Relaxed structures from a DFT study of Ru(EtCp)2 adsorbed on amorphous HfO2 with 6.7 F per nm²

They can include metastable forms and reference structures, such as a clean host or a free molecule. Learned potentials proposed many of the starting structures, and made any amorphous part.

A slab (C14F8H24Hf28O55Ru), relaxed in r2SCAN+rVV10 with the first 49 atoms held:
130
Lattice="11.0452 0 0 -0.3012 10.8186 0 0 0 37" pbc="T T F"
H 3.936 6.808 5
O 4.146 7.473 5.655
H 0.503 1.544 6.021
H 2.618 3.776 6.006
O 1.034 0.885 6.479
O 1.971 3.436 6.627
H 6.892 8.544 6.691
O 1.544 9.102 6.869
O 9.528 8.735 7.066
Hf 3.057 7.979 7.209
H 4.377 10.627 7.22
O 2.018 6.307 7.3
O 4.565 9.685 7.311
O 6.901 8.257 7.61
Hf -0.088 9.996 7.559
O 10.165 4.413 7.75
Hf 2.333 1.742 7.914
O 4.261 1.958 7.916
Hf 1.026 4.792 7.981
H 6.879 6.044 7.958
O 9.872 0.572 8.287
O 6.962 5.309 8.578
O 7.571 2.533 8.751
Hf 8.725 8.243 8.782
O 1.72 0.124 8.932
Hf 5.617 9.168 9.042
O 1.548 3.061 9.13
Hf 8.717 4.309 9.109
O 3.958 7.954 9.117
Hf 5.618 2.347 9.356
O 9.403 6.454 9.389
O 10.53 9.066 9.431
O 5.564 0.263 9.567
Hf 8.797 1.012 9.78
O 7.66 9.826 9.836
O 0.983 5.385 9.872
O 5.046 4.194 9.951
O 6.887 7.56 9.973
O 9.74 2.813 10.215
Hf 6.206 5.764 10.69
O 1.466 8.172 10.661
Hf 0.733 10.249 10.7
Hf -0.152 6.857 10.828
Hf 0.517 3.438 10.92
O 7.726 4.499 10.956
O 4.279 2.079 11.061
O 6.846 1.814 11.203
Hf 3.387 7.977 11.179
O 5.192 9.052 11.168
O 9.965 0.181 11.25
O 0.986 1.499 11.357
O 4.177 6.145 11.359
O 10.302 5.042 11.621
O 2.77 10.188 11.58
Hf 5.173 0.324 11.652
Hf 4.034 3.958 11.818
O 9.401 8.115 11.819
Hf 7.383 8.713 11.755
O 2.049 4.095 12.195
O 6.848 6.845 12.387
Hf 7.389 3.19 12.595
O 6.702 10.458 12.558
O 5.774 4.405 12.653
O 0.417 9.886 12.729
O 0.399 6.854 12.938
Hf 10.739 1.06 12.99
O 2.98 8.09 13.237
O 8.803 1.784 13.276
O -0.036 3.14 13.251
O 4.421 0.143 13.54
O 3.794 2.732 13.55
Hf 10.302 5.111 13.61
O 8.305 4.747 13.728
Hf 2.225 10.105 13.745
Hf 10.122 8.597 13.764
O 7.876 8.64 13.93
O 1.531 1.171 14.043
O 6.416 1.933 13.998
Hf 1.917 3.292 14.134
Hf 7.809 0.291 14.216
Hf 7.496 6.601 14.238
O 9.515 10.502 14.31
O 3.328 5.177 14.376
Hf 1.909 6.854 14.4
O 9.493 6.803 14.641
O 0.875 5.032 14.84
F 5.482 7.129 14.772
Hf 4.636 1.593 14.925
O 0.956 8.607 14.872
F 3.342 0.004 15.648
F 6.289 0.1 15.636
F 5.227 3.549 15.747
Hf 4.642 5.514 15.773
F 2.889 2.636 15.889
F 6.793 5.575 15.929
H 7.467 3.043 15.994
F 3.168 7.044 16.074
C 8.44 2.717 16.32
H 9.588 4.639 16.371
C 9.579 3.564 16.489
H 0.137 10.625 16.454
C 8.857 1.376 16.659
H 8.211 0.512 16.788
C 10.676 2.762 16.94
C 10.243 1.404 17.047
H 0.617 3.127 17.186
C 0.038 0.217 17.388
H 5.999 1.824 17.474
F 4.282 5.268 17.631
H 10.138 10.258 17.812
H 1.877 1.246 17.881
H 4.552 1.076 18.209
C 1.194 0.523 18.33
C 5.371 1.783 18.369
Ru 9.009 2.655 18.384
H 4.94 2.775 18.514
H 1.465 10.436 18.535
H 6.728 4.267 19.195
H 0.829 0.932 19.275
H 6.583 0.322 19.398
C 6.233 1.347 19.552
C 7.506 3.642 19.608
C 7.422 2.225 19.805
C 8.799 4.081 20.025
H 9.166 5.095 19.989
C 8.679 1.801 20.356
H 5.614 1.326 20.456
C 9.525 2.943 20.49
H 8.932 0.787 20.626
H 10.534 2.948 20.87

A slab (C14F8H24Hf28O55Ru), relaxed in r2SCAN+rVV10 with the first 49 atoms held:
130
Lattice="11.0452 0 0 -0.3012 10.8186 0 0 0 37" pbc="T T F"
H 3.936 6.808 5
O 4.146 7.473 5.655
H 0.503 1.544 6.021
H 2.618 3.776 6.006
O 1.034 0.885 6.479
O 1.971 3.436 6.627
H 6.892 8.544 6.691
O 1.544 9.102 6.869
O 9.528 8.735 7.066
Hf 3.057 7.979 7.209
H 4.377 10.627 7.22
O 2.018 6.307 7.3
O 4.565 9.685 7.311
O 6.901 8.257 7.61
Hf -0.088 9.996 7.559
O 10.165 4.413 7.75
Hf 2.333 1.742 7.914
O 4.261 1.958 7.916
Hf 1.026 4.792 7.981
H 6.879 6.044 7.958
O 9.872 0.572 8.287
O 6.962 5.309 8.578
O 7.571 2.533 8.751
Hf 8.725 8.243 8.782
O 1.72 0.124 8.932
Hf 5.617 9.168 9.042
O 1.548 3.061 9.13
Hf 8.717 4.309 9.109
O 3.958 7.954 9.117
Hf 5.618 2.347 9.356
O 9.403 6.454 9.389
O 10.53 9.066 9.431
O 5.564 0.263 9.567
Hf 8.797 1.012 9.78
O 7.66 9.826 9.836
O 0.983 5.385 9.872
O 5.046 4.194 9.951
O 6.887 7.56 9.973
O 9.74 2.813 10.215
Hf 6.206 5.764 10.69
O 1.466 8.172 10.661
Hf 0.733 10.249 10.7
Hf -0.152 6.857 10.828
Hf 0.517 3.438 10.92
O 7.726 4.499 10.956
O 4.279 2.079 11.061
O 6.846 1.814 11.203
Hf 3.387 7.977 11.179
O 5.192 9.052 11.168
O 9.965 0.181 11.251
O 0.986 1.499 11.357
O 4.178 6.145 11.359
O 10.302 5.042 11.621
O 2.771 10.188 11.581
Hf 5.172 0.324 11.652
Hf 4.035 3.958 11.817
O 9.402 8.115 11.819
Hf 7.384 8.713 11.754
O 2.049 4.095 12.195
O 6.848 6.846 12.387
Hf 7.39 3.19 12.595
O 6.703 10.458 12.558
O 5.774 4.405 12.653
O 0.418 9.886 12.729
O 0.4 6.854 12.939
Hf 10.739 1.06 12.99
O 2.98 8.09 13.237
O 8.803 1.784 13.276
O -0.036 3.139 13.25
O 4.422 0.143 13.54
O 3.795 2.732 13.55
Hf 10.303 5.111 13.61
O 8.305 4.747 13.728
Hf 2.225 10.105 13.745
Hf 10.122 8.597 13.764
O 7.876 8.64 13.93
O 1.531 1.171 14.043
O 6.416 1.933 13.998
Hf 1.918 3.291 14.133
Hf 7.809 0.29 14.215
Hf 7.496 6.601 14.237
O 9.516 10.502 14.311
O 3.329 5.177 14.376
Hf 1.909 6.854 14.4
O 9.493 6.803 14.641
O 0.875 5.031 14.839
F 5.483 7.13 14.772
Hf 4.636 1.593 14.925
O 0.956 8.607 14.872
F 3.343 0.004 15.648
F 6.29 0.099 15.636
F 5.227 3.55 15.746
Hf 4.642 5.514 15.772
F 2.889 2.636 15.889
F 6.794 5.575 15.928
H 7.472 3.034 15.989
F 3.168 7.044 16.074
C 8.445 2.71 16.318
H 9.592 4.633 16.363
C 9.583 3.558 16.485
H 0.136 10.615 16.467
C 8.861 1.371 16.663
H 8.216 0.506 16.794
C 10.68 2.758 16.941
C 10.246 1.401 17.053
H 0.621 3.124 17.187
C 0.04 0.215 17.4
H 6.005 1.834 17.466
F 4.285 5.269 17.631
H 10.14 10.259 17.831
H 1.883 1.243 17.882
H 4.564 1.061 18.188
C 1.199 0.524 18.337
C 5.374 1.776 18.358
Ru 9.009 2.658 18.382
H 4.931 2.761 18.512
H 1.468 10.437 18.547
H 6.715 4.262 19.173
H 0.836 0.94 19.28
H 6.599 0.319 19.378
C 6.238 1.339 19.538
C 7.495 3.643 19.593
C 7.419 2.227 19.799
C 8.784 4.093 20.013
H 9.143 5.11 19.973
H 5.616 1.304 20.441
C 8.676 1.815 20.358
C 9.514 2.963 20.489
H 8.935 0.804 20.636
H 10.521 2.977 20.875

A slab (C14F8H24Hf28O55Ru), relaxed in r2SCAN+rVV10 with the first 49 atoms held:
130
Lattice="11.0452 0 0 -0.3012 10.8186 0 0 0 37" pbc="T T F"
H 3.936 6.808 5
O 4.146 7.473 5.655
H 0.503 1.544 6.021
H 2.618 3.776 6.006
O 1.034 0.885 6.479
O 1.971 3.436 6.627
H 6.892 8.544 6.691
O 1.544 9.102 6.869
O 9.528 8.735 7.066
Hf 3.057 7.979 7.209
H 4.377 10.627 7.22
O 2.018 6.307 7.3
O 4.565 9.685 7.311
O 6.901 8.257 7.61
Hf -0.088 9.996 7.559
O 10.165 4.413 7.75
Hf 2.333 1.742 7.914
O 4.261 1.958 7.916
Hf 1.026 4.792 7.981
H 6.879 6.044 7.958
O 9.872 0.572 8.287
O 6.962 5.309 8.578
O 7.571 2.533 8.751
Hf 8.725 8.243 8.782
O 1.72 0.124 8.932
Hf 5.617 9.168 9.042
O 1.548 3.061 9.13
Hf 8.717 4.309 9.109
O 3.958 7.954 9.117
Hf 5.618 2.347 9.356
O 9.403 6.454 9.389
O 10.53 9.066 9.431
O 5.564 0.263 9.567
Hf 8.797 1.012 9.78
O 7.66 9.826 9.836
O 0.983 5.385 9.872
O 5.046 4.194 9.951
O 6.887 7.56 9.973
O 9.74 2.813 10.215
Hf 6.206 5.764 10.69
O 1.466 8.172 10.661
Hf 0.733 10.249 10.7
Hf -0.152 6.857 10.828
Hf 0.517 3.438 10.92
O 7.726 4.499 10.956
O 4.279 2.079 11.061
O 6.846 1.814 11.203
Hf 3.387 7.977 11.179
O 5.192 9.052 11.168
O 9.97 0.177 11.239
O 0.987 1.502 11.354
O 4.18 6.147 11.362
O 10.296 5.041 11.615
O 2.772 10.187 11.579
Hf 5.174 0.323 11.654
Hf 4.035 3.956 11.819
O 9.4 8.12 11.816
Hf 7.379 8.716 11.761
O 2.046 4.095 12.192
O 6.866 6.838 12.39
Hf 7.389 3.186 12.602
O 6.695 10.456 12.58
O 5.776 4.408 12.653
O 0.419 9.887 12.725
O 0.406 6.849 12.93
Hf 10.732 1.056 12.974
O 2.971 8.094 13.241
O 8.794 1.771 13.268
O -0.051 3.136 13.262
O 4.411 0.163 13.536
O 3.797 2.741 13.555
Hf 10.301 5.12 13.601
Hf 2.222 10.115 13.746
O 8.315 4.718 13.776
Hf 10.118 8.604 13.757
O 7.87 8.637 13.942
O 1.521 1.176 14.035
O 6.424 1.943 14.017
Hf 1.916 3.29 14.126
Hf 7.494 6.598 14.245
Hf 7.795 0.29 14.251
O 9.514 10.504 14.293
O 3.307 5.19 14.374
Hf 1.895 6.861 14.399
O 9.492 6.807 14.614
F 5.473 7.132 14.755
Hf 4.642 1.596 14.936
O 0.85 5.016 14.854
O 0.938 8.606 14.873
F 3.33 0.005 15.64
F 6.238 0.092 15.623
H 9.515 2.153 15.602
F 5.207 3.571 15.738
Hf 4.62 5.529 15.769
F 2.856 2.65 15.883
F 6.774 5.598 15.948
F 3.155 7.061 16.072
C 8.898 1.742 16.388
H 7.447 3.408 16.788
H 9.527 10.549 16.801
C 9.079 0.466 17.049
H 9.25 5.112 16.993
C 7.834 2.438 17.06
H 10.814 5.86 17.323
H 4.619 2.181 17.51
F 4.238 5.264 17.618
H 9.336 6.788 17.554
H 0.756 3.705 17.736
C 9.778 5.796 17.662
H 4.899 0.452 17.912
C 8.117 0.396 18.102
C 7.349 1.603 18.114
C 4.853 1.469 18.308
Ru 9.471 2.074 18.444
C 0.233 3.293 18.587
H 1.209 1.296 18.825
H 7.675 10.38 18.773
H 4.011 1.528 18.998
C 6.166 1.871 18.987
C 9.684 5.311 19.101
C 0.479 2.013 19.169
H 6.129 2.932 19.248
C 10.225 3.933 19.317
H 8.643 5.333 19.437
H 10.232 6.003 19.753
H 6.282 1.314 19.921
C 10.627 1.85 20.267
C 9.826 3.031 20.356
H 10.564 0.988 20.914
H 9.053 3.223 21.086

A slab (C14F8H24Hf28O55Ru), relaxed in r2SCAN+rVV10 with the first 49 atoms held:
130
Lattice="11.0452 0 0 -0.3012 10.8186 0 0 0 37" pbc="T T F"
H 3.936 6.808 5
O 4.146 7.473 5.655
H 0.503 1.544 6.021
H 2.618 3.776 6.006
O 1.034 0.885 6.479
O 1.971 3.436 6.627
H 6.892 8.544 6.691
O 1.544 9.102 6.869
O 9.528 8.735 7.066
Hf 3.057 7.979 7.209
H 4.377 10.627 7.22
O 2.018 6.307 7.3
O 4.565 9.685 7.311
O 6.901 8.257 7.61
Hf -0.088 9.996 7.559
O 10.165 4.413 7.75
Hf 2.333 1.742 7.914
O 4.261 1.958 7.916
Hf 1.026 4.792 7.981
H 6.879 6.044 7.958
O 9.872 0.572 8.287
O 6.962 5.309 8.578
O 7.571 2.533 8.751
Hf 8.725 8.243 8.782
O 1.72 0.124 8.932
Hf 5.617 9.168 9.042
O 1.548 3.061 9.13
Hf 8.717 4.309 9.109
O 3.958 7.954 9.117
Hf 5.618 2.347 9.356
O 9.403 6.454 9.389
O 10.53 9.066 9.431
O 5.564 0.263 9.567
Hf 8.797 1.012 9.78
O 7.66 9.826 9.836
O 0.983 5.385 9.872
O 5.046 4.194 9.951
O 6.887 7.56 9.973
O 9.74 2.813 10.215
Hf 6.206 5.764 10.69
O 1.466 8.172 10.661
Hf 0.733 10.249 10.7
Hf -0.152 6.857 10.828
Hf 0.517 3.438 10.92
O 7.726 4.499 10.956
O 4.279 2.079 11.061
O 6.846 1.814 11.203
Hf 3.387 7.977 11.179
O 5.192 9.052 11.168
O 9.958 0.182 11.257
O 0.982 1.499 11.357
O 4.18 6.146 11.36
O 10.301 5.04 11.622
O 2.77 10.191 11.581
Hf 5.17 0.324 11.651
Hf 7.388 8.712 11.749
Hf 4.035 3.958 11.819
O 9.405 8.118 11.818
O 2.049 4.091 12.192
O 6.859 6.843 12.386
O 6.706 10.459 12.545
Hf 7.392 3.187 12.597
O 5.777 4.402 12.652
O 0.416 9.892 12.73
O 0.399 6.851 12.934
Hf 10.74 1.062 12.997
O 2.977 8.094 13.234
O 8.803 1.781 13.286
O -0.038 3.14 13.259
O 4.429 0.147 13.54
O 3.797 2.732 13.55
Hf 10.302 5.112 13.61
O 8.305 4.745 13.741
Hf 2.23 10.11 13.745
Hf 10.126 8.606 13.767
O 7.877 8.655 13.927
O 1.538 1.175 14.04
O 6.419 1.923 14.001
Hf 1.92 3.293 14.133
Hf 7.811 0.266 14.205
Hf 7.5 6.607 14.239
O 9.523 10.511 14.34
O 3.324 5.188 14.355
Hf 1.903 6.856 14.394
O 9.495 6.81 14.636
F 5.478 7.14 14.741
O 0.871 5.029 14.843
Hf 4.643 1.6 14.929
O 0.953 8.606 14.865
F 6.341 0.074 15.641
F 3.063 10.811 15.636
F 5.238 3.581 15.699
Hf 4.637 5.529 15.749
H 7.548 2.96 15.823
F 2.891 2.646 15.884
F 6.787 5.612 15.937
F 3.171 7.062 16.056
C 8.441 2.718 16.374
H 9.507 4.692 16.434
H 0.227 10.377 16.584
C 9.491 3.639 16.683
H 8.187 0.553 16.991
C 8.797 1.449 16.956
H 1.605 0.775 17.25
H 5.735 1.753 17.337
C 10.473 2.953 17.463
C 0.603 10.802 17.515
C 10.048 1.599 17.647
F 4.23 5.256 17.595
H 4.287 0.882 17.948
H 0.336 3.383 17.86
H 1.155 10.02 18.04
C 4.99 1.696 18.143
H 4.44 2.636 18.16
C 10.809 0.534 18.368
Ru 8.546 2.922 18.517
H 9.819 10.552 18.655
H 5.996 4.349 18.767
H 0.162 0.95 19.298
H 6.223 0.473 19.429
C 5.75 1.458 19.446
C 6.766 3.873 19.355
C 6.794 2.493 19.737
H 8.193 5.548 19.759
C 7.929 4.509 19.883
H 5.029 1.439 20.273
C 7.983 2.291 20.515
C 8.681 3.533 20.605
H 8.291 1.355 20.957
H 9.612 3.704 21.123

A slab (C14F8H24Hf28O55Ru), relaxed in r2SCAN+rVV10 with the first 49 atoms held:
130
Lattice="11.0452 0 0 -0.3012 10.8186 0 0 0 37" pbc="T T F"
H 3.936 6.808 5
O 4.146 7.473 5.655
H 0.503 1.544 6.021
H 2.618 3.776 6.006
O 1.034 0.885 6.479
O 1.971 3.436 6.627
H 6.892 8.544 6.691
O 1.544 9.102 6.869
O 9.528 8.735 7.066
Hf 3.057 7.979 7.209
H 4.377 10.627 7.22
O 2.018 6.307 7.3
O 4.565 9.685 7.311
O 6.901 8.257 7.61
Hf -0.088 9.996 7.559
O 10.165 4.413 7.75
Hf 2.333 1.742 7.914
O 4.261 1.958 7.916
Hf 1.026 4.792 7.981
H 6.879 6.044 7.958
O 9.872 0.572 8.287
O 6.962 5.309 8.578
O 7.571 2.533 8.751
Hf 8.725 8.243 8.782
O 1.72 0.124 8.932
Hf 5.617 9.168 9.042
O 1.548 3.061 9.13
Hf 8.717 4.309 9.109
O 3.958 7.954 9.117
Hf 5.618 2.347 9.356
O 9.403 6.454 9.389
O 10.53 9.066 9.431
O 5.564 0.263 9.567
Hf 8.797 1.012 9.78
O 7.66 9.826 9.836
O 0.983 5.385 9.872
O 5.046 4.194 9.951
O 6.887 7.56 9.973
O 9.74 2.813 10.215
Hf 6.206 5.764 10.69
O 1.466 8.172 10.661
Hf 0.733 10.249 10.7
Hf -0.152 6.857 10.828
Hf 0.517 3.438 10.92
O 7.726 4.499 10.956
O 4.279 2.079 11.061
O 6.846 1.814 11.203
Hf 3.387 7.977 11.179
O 5.192 9.052 11.168
O 9.964 0.182 11.25
O 0.986 1.499 11.357
O 4.178 6.145 11.359
O 10.301 5.042 11.62
O 2.77 10.187 11.58
Hf 5.173 0.324 11.652
Hf 4.034 3.958 11.817
O 9.401 8.114 11.819
Hf 7.383 8.713 11.756
O 2.049 4.096 12.195
O 6.848 6.844 12.388
Hf 7.389 3.191 12.596
O 6.702 10.458 12.56
O 5.773 4.405 12.653
O 0.417 9.885 12.729
O 0.399 6.852 12.938
Hf 10.738 1.06 12.99
O -0.036 3.139 13.249
O 2.979 8.089 13.237
O 8.802 1.785 13.279
O 4.419 0.143 13.538
O 3.793 2.732 13.549
Hf 10.302 5.111 13.608
O 8.306 4.744 13.731
Hf 2.224 10.104 13.744
Hf 10.12 8.596 13.763
O 7.875 8.637 13.931
O 1.53 1.171 14.043
O 6.414 1.934 13.997
Hf 1.916 3.291 14.133
Hf 7.808 0.294 14.218
Hf 7.495 6.599 14.238
O 9.513 10.501 14.307
O 3.326 5.176 14.378
Hf 1.908 6.853 14.401
O 9.493 6.801 14.641
O 0.872 5.029 14.841
F 5.482 7.128 14.773
Hf 4.633 1.592 14.924
O 0.954 8.605 14.872
F 3.341 0.002 15.646
F 6.279 0.103 15.635
F 5.224 3.547 15.751
Hf 4.641 5.513 15.773
F 2.886 2.634 15.888
F 6.793 5.571 15.928
H 7.457 3.013 16.028
F 3.168 7.044 16.073
C 8.432 2.68 16.343
H 9.586 4.598 16.395
H 0.123 10.578 16.429
C 9.574 3.522 16.508
C 8.847 1.334 16.667
H 8.2 0.471 16.796
C 10.673 2.713 16.942
C 10.237 1.356 17.042
H 0.618 3.073 17.182
C 0.03 0.164 17.368
H 5.997 1.805 17.489
F 4.282 5.272 17.632
H 10.13 10.202 17.789
H 1.873 1.185 17.861
H 4.517 1.141 18.238
C 1.193 0.457 18.306
C 5.369 1.811 18.385
Ru 9.02 2.596 18.402
H 4.986 2.824 18.512
H 1.464 10.367 18.495
H 0.834 0.855 19.258
H 6.8 4.264 19.27
H 6.521 0.315 19.431
C 6.211 1.354 19.574
C 7.561 3.604 19.661
C 7.431 2.187 19.828
C 8.871 3.991 20.076
H 9.271 4.993 20.06
C 8.678 1.71 20.358
H 5.588 1.365 20.477
C 9.562 2.82 20.509
H 8.9 0.682 20.602
H 10.575 2.783 20.881

The free adsorbate (C14H18Ru), relaxed in r2SCAN+rVV10:
33
C14H18Ru
Ru 0.143 0.786 -0.07
C 1.88 0.792 -1.386
C 1.296 -0.517 -1.389
C 1.961 -1.806 -1.021
C 3.016 -1.673 0.07
C -0.036 -0.381 -1.898
C -0.272 0.996 -2.199
C 0.916 1.721 -1.882
H 2.879 1.037 -1.061
H 1.19 -2.515 -0.708
H 2.421 -2.234 -1.92
H 3.842 -1.036 -0.25
H 3.434 -2.647 0.328
H 2.581 -1.231 0.967
H -0.736 -1.192 -2.036
H -1.183 1.413 -2.599
H 1.061 2.784 -1.998
C -1.442 1.621 1.171
C -1.351 0.212 1.415
C -2.436 -0.806 1.254
C -3.412 -0.504 0.124
C -0.04 -0.041 1.934
C 0.671 1.196 2.003
C -0.199 2.226 1.531
H -2.302 2.141 0.778
H -1.971 -1.783 1.093
H -2.988 -0.884 2.198
H -2.879 -0.4 -0.822
H -3.953 0.426 0.305
H -4.15 -1.3 0.023
H 0.336 -1.009 2.23
H 1.682 1.331 2.353
H 0.04 3.276 1.459
